With LAK on r2SCAN geometries, we obtain for an O atom (bonded to 2 In and 1 Zn at 1.91 to 2.10 Å) in amorphous InGaZnO4 of low density (4.75 g/cm³) (defect-free, quenched sample 7) (remark: such values missed their lab check; a learned potential made the glass) a ¹⁷O quadrupole coupling constant (C_Q) of 4.41 MHz.

Calculations on an O atom (bonded to 2 Ga and 1 Zn; 2.48 Å from the defect) at an O vacancy holding one H (charge -1; as H on metal; the missing O was bonded to 1 In and 3 Ga; nearest metals Ga at 1.8 Å, Ga at 2.2 Å, In at 2.2 Å, Ga at 2.4 Å and Ga at 3.0 Å) in amorphous In-Ga-Zn oxide (In:Ga:Zn = 1:3:2) with r2SCAN meta-GGA (remark: such values missed their lab check; a learned potential made the glass; metals trap two of the electrons, and in HSE06 such forms are almost never as stable as charge +1; includes a lasting rearrangement of the glass; the sign means little, as η is near 1) yield a ¹⁷O quadrupole coupling constant (C_Q) of 5.28 MHz and a quadrupolar asymmetry of 0.94.

Calculations on an O atom (bonded to 3 In and 1 Ga; to 2 In and 1 Ga without the defect; 3.37 Å from the defect) at an O vacancy holding one H (charge -1; as H on metal; the missing O was bonded to 1 In, 1 Ga and 1 Zn; nearest metals In at 2.2 Å, In at 2.6 Å, Ga at 3.3 Å, Zn at 3.6 Å and Ga at 3.8 Å) in amorphous 2:1:1 indium-gallium-zinc oxide with r2SCAN meta-GGA (remark: such values missed their lab check; a learned potential made the glass; it may ionize in a larger cell; metals trap two of the electrons, and in HSE06 such forms are almost never as stable as charge +1; includes a lasting rearrangement of the glass) yield a ¹⁷O quadrupole coupling constant (C_Q) of -3.34 MHz and a quadrupolar asymmetry of 0.75.

With LAK on r2SCAN geometries, we obtain for an O atom (bonded to 2 In and 2 Zn at 2.05 to 2.26 Å) in amorphous 5:1:6 indium-gallium-zinc oxide (melt-quench model no. 3, without defects) (remark: such values missed their lab check; a learned potential made the glass) a ¹⁷O quadrupole coupling constant (C_Q) of -3.40 MHz.

Calculations on an O atom (bonded to 2 In and 2 Zn; 3.02 Å from the defect) at an O vacancy holding one H (charge +1; as H on metal; the missing O was bonded to 3 In and 1 Zn; nearest metals In at 2.0 Å, In at 2.3 Å, In at 2.5 Å, Zn at 2.6 Å and Zn at 2.6 Å) in amorphous indium-zinc oxide (1:1 In:Zn) with HSE06 on r2SCAN geometries (remark: such values missed their lab check; a learned potential made the glass) yield a ¹⁷O quadrupole coupling constant (C_Q) of -2.20 MHz.

With r2SCAN meta-GGA, we obtain for an O atom (bonded to 4 Zn; 3.59 Å from the defect) at an O vacancy (charge 0; the missing O was bonded to 4 Zn; nearest metals Zn at 1.7 Å, Zn at 1.9 Å, Zn at 1.9 Å, Zn at 3.0 Å and In at 3.4 Å) in amorphous 1:1:4 indium-gallium-zinc oxide (remark: such values missed their lab check; a learned potential made the glass; the sign means little, as η is near 1) a ¹⁷O quadrupole coupling constant (C_Q) of -1.29 MHz and a quadrupolar asymmetry of 0.95.

With LAK on r2SCAN geometries, we obtain for an O atom (bonded to 2 In and 1 Ga; 3.37 Å from the defect) at interstitial H (charge -1; as a hydroxyl; nearest metals In at 2.4 Å, In at 2.5 Å, Ga at 2.6 Å, Zn at 2.7 Å and Zn at 2.8 Å) in amorphous 3:1:2 indium-gallium-zinc oxide (remark: such values missed their lab check; a learned potential made the glass; metals trap two of the electrons, and in HSE06 such forms are almost never as stable as charge +1) a ¹⁷O quadrupole coupling constant (C_Q) of 3.97 MHz.

Calculations on an O atom (bonded to 3 Zn; 3.35 Å from the defect) at an O vacancy holding one H (charge +1; as H on metal; the missing O was bonded to 1 In, 1 Ga and 2 Zn; nearest metals Ga at 1.8 Å, Zn at 2.0 Å, Zn at 2.4 Å, In at 2.6 Å and Zn at 3.5 Å) in amorphous 2:1:3 indium-gallium-zinc oxide with r2SCAN meta-GGA (remark: such values missed their lab check; a learned potential made the glass) yield a ¹⁷O quadrupole coupling constant (C_Q) of -2.39 MHz and a quadrupolar asymmetry of 0.64.

Calculations on an O atom (bonded to 2 In and 2 Ga at 2.02 to 2.33 Å) in amorphous In-Ga oxide (In:Ga = 1:2) (defect-free, quenched sample 1) with LAK on r2SCAN geometries (remark: such values missed their lab check; a learned potential made the glass; the sign means little, as η is near 1) yield a ¹⁷O quadrupole coupling constant (C_Q) of 2.46 MHz.

With r2SCAN meta-GGA, we obtain for an O atom (bonded to 2 In, 1 Ga and 1 Zn; 2.32 Å from the defect) at interstitial H (charge -1; as a hydroxyl; nearest metals Ga at 2.3 Å, Zn at 2.4 Å, Zn at 2.5 Å, Zn at 2.5 Å and In at 3.1 Å) in amorphous In-Ga-Zn oxide (In:Ga:Zn = 1:1:2) (remark: such values missed their lab check; a learned potential made the glass; it may ionize in a larger cell; metals trap two of the electrons, and in HSE06 such forms are almost never as stable as charge +1) a ¹⁷O quadrupole coupling constant (C_Q) of -3.57 MHz and a quadrupolar asymmetry of 0.36.

With r2SCAN meta-GGA, we obtain for an O atom (neighbours Ga at 1.85 Å (which has 4 O), Zn at 1.97 Å (3 O), Zn at 2.06 Å (3 O), Zn at 2.09 Å (5 O); 2.75 Å from the defect) at an O vacancy (charge 0; the missing O was bonded to 1 Ga and 2 Zn; nearest metals Ga at 1.5 Å, Zn at 1.6 Å, Zn at 2.0 Å, Ga at 3.1 Å and Zn at 3.6 Å) in amorphous gallium-zinc oxide (1:2 Ga:Zn) (remark: such values missed their lab check; a learned potential made the glass; the sign means little, as η is near 1) a ¹⁷O quadrupole coupling constant (C_Q) of 2.69 MHz and a quadrupolar asymmetry of 0.96.

With HSE06 on r2SCAN geometries, we obtain for an O atom (bonded to 2 Ga and 2 Zn at 1.90 to 2.05 Å) in amorphous 3:2:1 indium-gallium-zinc oxide (melt-quench model no. 2, without defects) (remark: such values missed their lab check; a learned potential made the glass) a ¹⁷O quadrupole coupling constant (C_Q) of 2.61 MHz.